First-principles data

Crystal & Space group & Case & Theory & Surface formation energy [J/m^2] \\
\hline
(0 0 1)-oriented ordered Ba₀.₂₅Sr₀.₇₅BeF₄ surface & P1 & - & DFT-r2SCAN & 0.44 \\
NiZr2N3 & P21/m & (10-2) surface & DFT-r2SCAN & 1.40 \\